{"compound": "polar orthorhombic (Pca21) HfO2 with Ca on 3.12% of the cation sites and compensating vacancies on 1.56% of the O sites", "system": "(111) film at 0% biaxial strain, one quasi-random Hf31CaO63 cell, uniform polarization reversal through the tetragonal structure", "method": "LDA", "remark": "not checked against measurements", "ferroelectric switching barrier [meV per formula unit]": 61.2, "reaction energy of polarization switching, E_final − E_initial, without dopant rearrangement [meV per formula unit]": 16.2, "P_s = ΔP/2 along the c axis [μC/cm2]": 52.1}
{"compound": "ferroelectric orthorhombic HfO2", "system": "S interstitial defect, in the lowest form on its migration path", "method": "HSE", "remark": "a rival form or path lies close; not checked against measurements", "lowest principal value of the force dipole tensor at defect charge q = +2, Fermi level at the top of the valence band (positive when it dilates the crystal) [eV]": 6.7, "middle eigenvalue of the elastic dipole tensor, charge state +2, E_F at the valence band maximum (positive for lattice expansion) [eV]": 18.3, "largest elastic dipole eigenvalue at charge +2, Fermi energy at the valence-band maximum (positive if the lattice expands) [eV]": 35.2}
{"compound": "amorphous Al2SiO5", "system": "reaction Si-O + NH3 → Si-NH2 + H-O of one molecule with one Si-O bond, at one 1.57 Å bond picked as typical, with the attacked Si bonded to 4 O, and the leaving O to 1 Si and 1 Al at an angle of 162° to the bond", "method": "r2SCAN on r2SCAN+rVV10 geometries", "remark": "the same calculation in r2SCAN+rVV10 missed its lab check on reaction energies; a learned potential made the glass; other bonds change too; the search is unsure in glasses with a metal; the attacked bond doesn't fully break", "reaction energy relative to the gas-phase molecule and the pristine glass (negative = exothermic) [eV]": 1.18}
{"compound": "acid attack by aqueous H3O⁺ on the silicon nitride model cluster SiF3-N(SiH3)2 with hydrolysis of its Si–N bond", "system": "3 further explicit waters, etchant at 1 mol/L, associative path", "method": "ωB97M-V/SMD//B3LYP-D4", "remark": "this method missed its lab check; ωB97M-V's Si-N barriers are far below those from measured etch rates", "ΔG‡(25 °C, largest rise from reactants or any earlier minimum) [kJ/mol]": 70.7, "log10 of the pseudo-first-order Eyring rate constant per bond in s⁻¹ at 25 °C and 1 mol/L etchant": 0.4, "log_10 of the per-bond second-order Eyring rate constant (M⁻¹ s⁻¹) at 25 °C in the dilute limit": 0.4}
{"compound": "CH3N(CH)CCH2* → CH3N(CH)CCH* + H* on Al/Co-terminated CoAl(110)", "method": "optB88-vdW//rev-vdW-DF2", "remark": "the same calculation in rev-vdW-DF2 missed its lab check", "reaction barrier measured from the adsorbed reactant [eV]": 0.34}
{"compound": "gas-phase reaction GeMe3(tBu) → GeHMe3 + Me2C=CH2", "method": "ωB97M-V//PBE0-D3(BJ)", "remark": "not checked against measurements", "reaction enthalpy change, ΔH_rxn (298 K) [kJ/mol]": 96.7, "Gibbs energy change on reaction at 298 K and 1 bar [kJ/mol]": 44, "Gibbs energy change on reaction at 500 K and 1 bar [kJ/mol]": 7, "Gibbs energy change on reaction at 700 K and 1 bar [kJ/mol]": -29}
{"compound": "a-InZnO (In:Zn = 5:1)", "system": "O atom (neighbours Zn at 1.99 Å (which has 4 O), In at 2.04 Å (4 O), In at 2.19 Å (6 O), In at 2.35 Å (6 O); 3.23 Å from the defect) at an O vacancy holding one H (charge +1; as H on metal; the missing O was bonded to 3 In and 1 Zn; nearest metals In at 2.0 Å, Zn at 2.5 Å, In at 2.6 Å, In at 2.8 Å and In at 3.0 Å)", "method": "r²SCAN", "remark": "not checked against measurements; a learned potential made the glass; without the cell's charged background, about 0.2 eV higher per unit of positive charge; with the core hole its sign may differ", "initial-state oxygen 1s core-electron binding energy minus its mean value in the film without defects [eV]": 0.72, "initial-state ΔBE(O 1s) vs. the same atom without the defect [eV]": 0.58}
{"compound": "amorphous InGaZnO4 of low density (5.24 g/cm³)", "system": "O atom (bonded to 1 In and 2 Ga at 1.88 to 2.10 Å), defect-free, quenched sample 5", "method": "r²SCAN", "remark": "such values missed their lab check; a learned potential made the glass", "¹⁷O quadrupole coupling C_Q (eQV_zz/h) [MHz]": 3.04, "quadrupole asymmetry parameter η": 0.47}
{"compound": "aqueous H2O2 oxidation of the Ge–H bond in the SiGe model cluster Ge(SiH3)2(OH)–H", "system": "3 further explicit waters, etchant at 1 mol/L, one-step oxidation", "method": "LC-ωPBE-D3(BJ)/SMD//B3LYP-D4", "remark": "this method missed its lab check", "Gibbs free energy of the reactant complex relative to the separated reactants at 25 °C [kJ/mol]": 21.0, "Gibbs energy barrier at 25 °C measured from the free reactants (Ge-H and O-O bond scission, Ge-O and H-O bond formation, transfer of 3 H) [kJ/mol]": 178.2, "ΔG_PC relative to isolated reactants (T = 25 °C) [kJ/mol]": -363.2}
{"compound": "Al-terminated θ-CuAl2(001) with one Cu atom 3.5 Å below the surface replaced by H", "system": "H sits at the side of the vacancy, whose formation is included", "method": "BEEF-vdW on rescaled rev-vdW-DF2 geometries", "remark": "the same calculation in rev-vdW-DF2 missed its lab check on pure metals", "substitution energy (H taken from gaseous ½ H2, Cu returned to solid Cu) [eV]": 1.58}
{"compound": "an isolated pair of neutral Ar and Xe atoms", "system": "lowest electronic state found, head-on collision, by centre-of-mass energy", "method": "scalar-relativistic PBE0", "remark": "the same calculation in r2SCAN missed its lab check on noble gases' repulsion below 80 eV", "closest-approach distance at 1000 eV [angstrom]": 0.601, "closest-approach distance at 3000 eV [angstrom]": 0.4064}
{"compound": "NiAl", "space_group": "Pm-3m", "system": "step along [010] on the Al-ended (100) surface, unreconstructed, one layer high, from the vicinal (301) surface with terraces 8.6 Å wide, lowest-energy edge termination in PBEsol at midway chemical potentials, whose least coordinated atom is Al with 8 neighbours, with 0.5 fewer Al atoms per period than the crystal and its terraces would have, for the Al atom with 11 neighbours within 2.98 Å", "method": "GGA-PBEsol", "outward displacement from the bulk position normal to the vicinal surface [angstrom]": 0.12, "average bond length change relative to bulk [%]": 0.6}
{"compound": "Rh", "space_group": "Fm-3m, no. 225", "system": "unsupported nanowire of diameter 1.06 nm with its axis along [111], made, 42 atoms per repeat, 300 K, current along the wire", "method": "PBEsol on rescaled r2SCAN geometries", "remark": "not checked against measurements; functionals differ widely on its moments; the k-mesh may miscount a channel", "Sharvin conductance [G₀]": 6.02, "specific ballistic conductance G_b/A [×10¹⁵ S/m²]": 0.539, "conductance per unit cross section relative to bulk in the ballistic limit": 0.243, "bulk-normalized conductivity (CRTA, same τ as bulk)": 0.0441, "G↑/(G↑ + G↓) in the ballistic limit (↑ = majority spin) [%]": 48}
{"compound": "α-cristobalite SiO2(101) surface with 4.9 NH2/nm²", "system": "band of the twist of NH2 bonded to Hf and Si (the higher in wavenumber of 2 such; one mode per cell) at the reacting site after the step N-H* + HfCl4 → N-HfCl3* + HCl, 1.6 nm² cell", "method": "GGA-PBEsol", "remark": "such values missed their lab check in r2SCAN+rVV10; one of several forms of this termination; the product may have lower forms", "band position (harmonic approximation) [1/cm]": 981}
{"compound": "dissociation of adsorbed NO into adsorbed N and O on W(110)", "method": "rev-vdW-DF2", "remark": "this method missed its lab check; the saddle has no imaginary mode on a rigid slab; the saddle is mainly another motion than the bond's breaking", "reaction barrier measured from the adsorbed reactant [eV]": 0.01}
{"compound": "Si", "system": "Sc substitutional, charge +1, atom: Sc with 9 Si at 2.57 to 3.18 Å, part of the defect", "method": "HSE06 ΔSCF on r2SCAN geometries", "remark": "such values missed their lab check, which had only other elements; one k-point can split like atoms by about 0.3 eV", "Sc 2p binding energy minus that of scandium substituting for silicon in charge state -1 [eV]": 0.95}
{"compound": "elementary step CH3CH2CH2C* → CH3CH2CHC* + H* on Si-terminated MoSi2(10-11) (hexagonal phase)", "method": "harmonic transition-state theory on rev-vdW-DF2", "remark": "this method missed its lab check on barriers", "log10 of the rate constant of the forward reaction in s⁻¹ at 200 °C": 10.3, "log10 of the rate constant of the forward reaction in s⁻¹ at 300 °C": 10.8, "log10 of the rate constant of the forward reaction in s⁻¹ at 400 °C": 11.1, "log10 of the site-normalized backward rate constant in s⁻¹ at unit coverages, 300 °C": 8.5}
{"compound": "the gas-phase reaction Hf(N(CH3)2)3Cp + Si(OH)(NH2)3 → Hf(OSi(NH2)3)(N(CH3)2)3 + CpH", "system": "second reactant: a molecular model of a silanol on nitride; surface modeled: silicon nitride", "method": "r2SCAN-D4//ωB97X-D3(BJ)", "remark": "not checked against measurements; another of the model's groups binds in the highest saddle, which may lie too low", "activation enthalpy ΔH‡ at 298 K for the singlet pathway from isolated reactants [kJ/mol]": 3.5}
{"compound": "amorphous InGaZnO_x (In/Ga/Zn molar ratio 3/1/2)", "system": "Ga atom (bonded to 5 O; 2.41 Å from the defect) at interstitial H (charge +1; as a hydroxyl; nearest metals Zn at 2.3 Å, Ga at 2.4 Å, Zn at 2.7 Å, In at 2.8 Å and Ga at 2.9 Å)", "method": "r²SCAN", "remark": "not checked against measurements; a learned potential made the glass; without the cell's charged background, about 0.2 eV higher per unit of positive charge; with the core hole its sign may differ", "initial-state gallium 1s core-electron binding energy minus its mean value in the film without defects [eV]": -0.12, "initial-state ΔBE(Ga 1s) vs. the same atom without the defect [eV]": 0.24}
{"compound": "SrZn5", "space_group": "Pnma", "system": "r2SCAN structure, axes b < c < a", "method": "r2SCAN+SOC + Boltzmann transport with a constant mean free path", "remark": "the same calculation in r2SCAN missed its lab check", "apparent carrier concentration from the magnitude of the mean Hall coefficient at 295 K [×10²² cm⁻³]": 1.80, "μ_H(295 K) per nm of mean free path [cm2/V·s]": 1.75}
{"compound": "amorphous In-Ga oxide (In:Ga = 1:5)", "system": "Ga atom (neighbours O at 1.84, 1.89, 1.96, 2.00 and 2.03 Å; nearest metal Ga at 3.07 Å; 2.43 Å from the defect) at interstitial H (charge +1; as a hydroxyl; nearest metals Ga at 2.3 Å, Ga at 2.4 Å, Ga at 2.5 Å, Ga at 2.8 Å and Ga at 3.4 Å)", "method": "LAK ΔSCF on r2SCAN geometries", "remark": "not checked against measurements; a learned potential made the glass; includes a lasting rearrangement of the glass; without the cell's charged background, about 0.2 eV higher per unit of positive charge", "core-electron binding energy shift ΔCEBE of Ga 2p from the Ga mean in the defect-free film [eV]": 0.19}
{"compound": "gaseous CrO2F", "system": "name: fluorodioxochromium", "method": "ωB97M-V//ωB97X-D3(BJ)", "remark": "not checked against measurements; spin-contaminated", "negative-ion vertical detachment energy [eV]": 3.74}
{"compound": "otherwise H-covered Si/Ge(001)-(2×1) with 1 ML Si", "system": "reaction Cl* + H* → HCl(g) (recombinative desorption) with one atom from each of two neighbouring top atoms that aren't dimerised (SiH-Cl and SiH-H), 2.56 nm² cell", "method": "r2SCAN+rVV10", "remark": "this method missed its lab check on barriers; a lower path may exist", "reaction barrier [eV]": 2.12, "energy barrier of the reverse surface reaction, from adsorbed products [eV]": 1.22}
{"compound": "wurtzite AlN co-doped with Mg (8.33% of cation sites) and Ti (8.33% of cation sites)", "system": "(0001) film at +2% biaxial strain, one quasi-random Al40Mg4Ti4N48 cell", "method": "GGA-PBEsol", "remark": "not checked against measurements", "a-axis lattice constant [angstrom]": 3.219, "c-axis lattice parameter [angstrom]": 4.896}
{"compound": "gaseous CoCp(CO)(NH3)", "method": "r2SCAN-D4//PBE0-D3(BJ)", "remark": "a ground state's spin is unsure", "singlet-state energy minus triplet-state energy [kJ/mol]": -16.7}
{"compound": "gas-phase reaction Se(OiPr)2 → Se(OH)(OiPr) + propene", "method": "r2SCAN-D4//PBE0-D3(BJ)", "remark": "not checked against measurements", "Δ‡H at 298 K (one step) [kJ/mol]": 197.4}
{"compound": "amorphous Si3N4 with 4.3 NH2 and 4.3 NH per nm²", "system": "HfI4 adsorbed, 1.16 nm² cell, gas at 10 Pa", "method": "transition-state theory on HSE06-D3(BJ)//r2SCAN+rVV10", "remark": "not checked against measurements; includes a surface proton's move; one patch of a glass that a learned potential made; the slab has a lower form", "log10 θ_eq of the intact molecule at 250 °C, neglecting reactions": 0.0}
{"compound": "surface step MoO(OH)* + H* → MoO* + H2O* on the (111) face of molybdenum", "method": "rev-vdW-DF2", "remark": "the saddle is only one stage's, and another may be higher; DFT didn't follow the whole path", "Mo–O distance in the transition state, breaking bond [angstrom]": 2.23, "d_TS(O-H), forming bond [angstrom]": 1.22, "rigid-slab imaginary frequency at the first-order saddle point, given as a positive number [1/cm]": 1310, "Q_ads^TS (Bader, net) [e]": -0.96, "ZPE difference between transition state and initial state [eV]": -0.08}
{"compound": "aqueous complexation reaction [Ir(H2O)6]3+ + NH3 = [Ir(NH3)(H2O)5]3+ + H2O", "method": "ωB97M-V/SMD//B3LYP-D4 with 12 explicit outer waters", "remark": "this method missed its lab check; the method's mean absolute error on like measurements is 1.8 log units", "log10 of the association constant at 25 °C": 12.0, "Δ_rG⦵(25 °C) [kJ/mol]": -68.7}
{"compound": "wurtzite GaN co-doped with Sr (25% of cation sites) and Zr (25% of cation sites)", "system": "stress-free, one quasi-random Ga24Sr12Zr12N48 cell", "method": "GGA-PBEsol", "remark": "not checked against measurements", "a-axis lattice constant [angstrom]": 3.497, "c-axis lattice parameter [angstrom]": 5.376}
{"compound": "H3O⁺-mediated Si–O bond hydrolysis in SiF3–OSiH3 (SiO2 cluster model) in aqueous solution", "system": "3 further explicit waters, etchant at 1 mol/L, associative path", "method": "LC-ωPBE-D3(BJ)/SMD//B3LYP-D4", "remark": "this method missed its lab check; probably too high, as the hydronium must stay beside the bond", "Gibbs free energy of the reactant complex relative to the separated reactants at 25 °C [kJ/mol]": 35.1, "G_rel of the Si–O bond-forming, H-transfer transition state TS1 (25 °C, zero at separated reactants) [kJ/mol]": 58.3, "Gibbs free energy at 25 °C of adduct intermediate Int1 referenced to the infinitely separated reactants [kJ/mol]": 51.4, "Gibbs free energy of the second transition state (H transfer) relative to the separated reactants at 25 °C [kJ/mol]": 64.8, "ΔG(separated reactants → adduct Int2) at 25 °C [kJ/mol]": 59.0, "ΔG(TS3, H transfer) vs. separated reactants at 25 °C [kJ/mol]": 58.6}
{"compound": "gas-phase dissociative ionization e⁻ + GaCl2(Me-amd) → GaCl2 + Me-amd⁺ (rearranged) + 2 e⁻", "system": "Me-amd: N,N'-dimethylacetamidinato", "method": "B2GP-PLYP-D3(BJ)//ωB97X-D3(BJ)", "remark": "not checked against measurements", "thermochemical threshold at 0 K [eV]": 12.43}